Calculated properties

According to DFT-PBEsol, MnCu₄In (F4̄3m) (++−− spin pattern) has a calculated E_gap of 0.0 eV.